Task: estimate the r2SCAN meta-GGA result for a (0 0 1)-oriented Ti4N5 surface (space group I4/m) (top layer Ti4N5, then Ti4N5).
Answer: work function 3.85 eV